ScFeP (P$\bar{6}$2m) by DFT (r2SCAN) -> mean net atomic charge of Sc from Bader analysis 1.55 e, mean net atomic charge of Fe from Bader analysis 0.01 e, mean net atomic charge of P from Bader analysis -1.55 e
Ba$_{2}$CdBi$_{2}$ (Ibam) by r2SCAN+rVV10 -> mean net atomic charge of Ba from Bader analysis 1.29 e, mean net atomic charge of Cd from Bader analysis 0.06 e, mean net atomic charge of Bi from Bader analysis -1.32 e
PdAsS (P2$_{1}$3) by DFT (r2SCAN) -> mean net atomic charge of Pd from Bader analysis 0.15 e, mean net atomic charge of As from Bader analysis 0.43 e, mean net atomic charge of S from Bader analysis -0.58 e
Zr(C$_{2}$O$_{4}$)(OH)$_{2}$ (C2/c) by DFT (r2SCAN) -> mean net atomic charge of Zr from Bader analysis 2.77 e, mean net atomic charge of H from Bader analysis 0.64 e, mean net atomic charge of C from Bader analysis 1.75 e, mean net atomic charge of O from Bader analysis -1.26 e
TbCuAl (P$\bar{6}$2m) by DFT (r2SCAN) -> mean net atomic charge of Tb from Bader analysis 1.42 e, mean net atomic charge of Cu from Bader analysis -1.71 e, mean net atomic charge of Al from Bader analysis 0.29 e
K$_{7}$O$_{2}$I$_{2}$Cl (I4/mmm) by r2SCAN+rVV10 -> mean net atomic charge of K from Bader analysis 0.80 e, mean net atomic charge of O from Bader analysis -1.52 e, mean net atomic charge of I from Bader analysis -0.83 e, mean net atomic charge of Cl from Bader analysis -0.88 e
Au4InBi (Cmcm) by DFT (r2SCAN) -> mean net atomic charge of Au from Bader analysis -0.37 e, mean net atomic charge of In from Bader analysis 0.78 e, mean net atomic charge of Bi from Bader analysis 0.70 e
NiPdCu2 (Pmmn) by DFT (r2SCAN) -> mean net atomic charge of Ni from Bader analysis 0.13 e, mean net atomic charge of Pd from Bader analysis -0.38 e, mean net atomic charge of Cu from Bader analysis 0.13 e
Cr2Ti3Nb(PO4)6 (P1) by r2SCAN+U -> mean net atomic charge of Cr from Bader analysis 1.58 e, mean net atomic charge of Ti from Bader analysis 2.18 e, mean net atomic charge of Nb from Bader analysis 2.94 e, mean net atomic charge of P from Bader analysis 3.90 e, mean net atomic charge of O from Bader analysis -1.50 e
CuScTe2 (P3m1) by r2SCAN+rVV10 -> mean net atomic charge of Cu from Bader analysis 0.23 e, mean net atomic charge of Sc from Bader analysis 1.67 e, mean net atomic charge of Te from Bader analysis -0.95 e
Ca$_{3}$Au$_{2}$ (P4/mbm) by DFT (r2SCAN) -> mean net atomic charge of Ca from Bader analysis 1.26 e, mean net atomic charge of Au from Bader analysis -1.83 e
Rb$_{2}$VIBr$_{5}$ (Imm2) by r2SCAN+U+rVV10 -> mean net atomic charge of Rb from Bader analysis 0.86 e, mean net atomic charge of V from Bader analysis 1.72 e, mean net atomic charge of I from Bader analysis -0.51 e, mean net atomic charge of Br from Bader analysis -0.59 e
Mg$_{2}$Pd$_{6}$BP (P$\bar{1}$) by DFT (r2SCAN) -> mean net atomic charge of Mg from Bader analysis 1.60 e, mean net atomic charge of Pd from Bader analysis -0.53 e, mean net atomic charge of B from Bader analysis 0.18 e, mean net atomic charge of P from Bader analysis -0.23 e
Rb$_{2}$CdP$_{2}$Se$_{6}$ (P2$_{1}$/c) by r2SCAN+rVV10 -> mean net atomic charge of Rb from Bader analysis 0.84 e, mean net atomic charge of Cd from Bader analysis 0.88 e, mean net atomic charge of P from Bader analysis 0.43 e, mean net atomic charge of Se from Bader analysis -0.57 e
Ag$_{3}$VO$_{4}$ (Pmn2$_{1}$) by DFT (r2SCAN) -> mean net atomic charge of Ag from Bader analysis 0.67 e, mean net atomic charge of V from Bader analysis 2.21 e, mean net atomic charge of O from Bader analysis -1.06 e
Li$_{4}$Ni$_{3}$Ti$_{3}$Sn$_{2}$O$_{16}$ (P1) by r2SCAN+U -> mean net atomic charge of Li from Bader analysis 0.89 e, mean net atomic charge of Ni from Bader analysis 1.41 e, mean net atomic charge of Ti from Bader analysis 2.38 e, mean net atomic charge of Sn from Bader analysis 2.57 e, mean net atomic charge of O from Bader analysis -1.25 e
Cu$_{2}$MoO$_{4}$(SeO$_{3}$) (P2$_{1}$/c) by r2SCAN+U+rVV10 -> mean net atomic charge of Cu from Bader analysis 1.32 e, mean net atomic charge of Mo from Bader analysis 2.78 e, mean net atomic charge of Se from Bader analysis 2.10 e, mean net atomic charge of O from Bader analysis -1.07 e
CsLiRuF$_{6}$ (P312) by DFT (r2SCAN) -> mean net atomic charge of Cs from Bader analysis 0.96 e, mean net atomic charge of Li from Bader analysis 0.92 e, mean net atomic charge of Ru from Bader analysis 2.20 e, mean net atomic charge of F from Bader analysis -0.68 e
Y$_{2}$Zr$_{2}$O$_{5}$S$_{2}$ (I4/mmm) by DFT (r2SCAN) -> mean net atomic charge of Y from Bader analysis 2.15 e, mean net atomic charge of Zr from Bader analysis 2.64 e, mean net atomic charge of O from Bader analysis -1.37 e, mean net atomic charge of S from Bader analysis -1.35 e
ScMg$_{4}$Zr (Pmmm) by DFT (r2SCAN) -> mean net atomic charge of Sc from Bader analysis -0.26 e, mean net atomic charge of Zr from Bader analysis -2.79 e
Ca2Pt3AgGe4 (P-4m2) by DFT (r2SCAN) -> mean net atomic charge of Ca from Bader analysis 1.45 e, mean net atomic charge of Pt from Bader analysis -1.20 e, mean net atomic charge of Ag from Bader analysis -0.22 e, mean net atomic charge of Ge from Bader analysis 0.23 e
KCuScS3 (P21/m) by DFT (r2SCAN) -> mean net atomic charge of K from Bader analysis 0.83 e, mean net atomic charge of Cu from Bader analysis 0.58 e, mean net atomic charge of Sc from Bader analysis 1.86 e, mean net atomic charge of S from Bader analysis -1.09 e
Ca$_{3}$In$_{2}$Ga$_{3}$ (Cmcm) by DFT (r2SCAN) -> mean net atomic charge of Ca from Bader analysis 1.35 e, mean net atomic charge of In from Bader analysis -0.60 e, mean net atomic charge of Ga from Bader analysis -0.95 e
Ca3Ni2Ga4 (C2/m) by DFT (r2SCAN) -> mean net atomic charge of Ca from Bader analysis 1.35 e, mean net atomic charge of Ni from Bader analysis -0.82 e, mean net atomic charge of Ga from Bader analysis -0.60 e
SrAl3Ge (I4mm) by DFT (r2SCAN) -> mean net atomic charge of Sr from Bader analysis 1.35 e, mean net atomic charge of Al from Bader analysis 0.29 e, mean net atomic charge of Ge from Bader analysis -2.21 e
ZrAlSb$_{2}$ (Amm2) by DFT (r2SCAN) -> mean net atomic charge of Zr from Bader analysis 1.38 e, mean net atomic charge of Al from Bader analysis 0.95 e, mean net atomic charge of Sb from Bader analysis -1.17 e
Mg$_{2}$CuAu$_{8}$ (Immm) by DFT (r2SCAN) -> mean net atomic charge of Mg from Bader analysis 1.65 e, mean net atomic charge of Cu from Bader analysis 0.38 e, mean net atomic charge of Au from Bader analysis -0.46 e
AcHgH$_{2}$F$_{8}$ (P$\bar{1}$) by DFT (r2SCAN) -> mean net atomic charge of Hg from Bader analysis 1.64 e, mean net atomic charge of Ac from Bader analysis 2.53 e, mean net atomic charge of H from Bader analysis 0.76 e, mean net atomic charge of F from Bader analysis -0.71 e
Hf$_{2}$ZrNiPd$_{3}$As$_{4}$ (Pm) by DFT (r2SCAN) -> mean net atomic charge of Hf from Bader analysis 1.74 e, mean net atomic charge of Zr from Bader analysis 1.62 e, mean net atomic charge of Ni from Bader analysis -0.16 e, mean net atomic charge of Pd from Bader analysis -0.46 e, mean net atomic charge of As from Bader analysis -0.89 e
Sc$_{6}$ReO$_{12}$ (R$\bar{3}$) by DFT (r2SCAN) -> mean net atomic charge of Sc from Bader analysis 2.11 e, mean net atomic charge of Re from Bader analysis 2.90 e, mean net atomic charge of O from Bader analysis -1.30 e
RhAgZn$_{4}$ (C2/m) by DFT (r2SCAN) -> mean net atomic charge of Rh from Bader analysis -0.68 e, mean net atomic charge of Ag from Bader analysis -0.31 e, mean net atomic charge of Zn from Bader analysis 0.25 e
Pb$_{2}$Cm$_{2}$O$_{7}$ (Fd$\bar{3}$m) by DFT (r2SCAN) -> mean net atomic charge of Pb from Bader analysis 2.13 e, Bader partial charge averaged over Cm sites 2.17 e, mean net atomic charge of O from Bader analysis -1.23 e